Calculated properties

At the hybrid DFT (HSE06) level, the (11-20) surface of SrAl2As2 (P63/mmc) (4.0 Å film) shows a calculated band gap of 1.3 eV.
According to hybrid DFT (HSE06), Ca4Nb4Sn3Ge (Amm2) has a calculated band gap of 0.0 eV.
According to HSEsol, YCoSb2 (P4/nmm) has a calculated band gap of 0.0 eV.
According to PBEsol0, Cd2SeTe (Cm) has a calculated band gap of 1.6 eV.